| Formula | Space group | Case | Method | Remark | Result |
|---|---|---|---|---|---|
| Mn2 Ni3 Pt2 V3 | P4/mmm | - | r²SCAN | doubtful | volume 13.2 Å^3/atom |
| SrPd2AsP3 | Imm2 | +0.8% biaxial strain in the (010) plane | mBEEF | - | electronic DOS in a window of about ±0.2 eV centered on the Fermi energy 0.209 states/eV per atom; strain energy per atom 1.320 meV per atom; mean biaxial stress (tension positive) 1.341 GPa |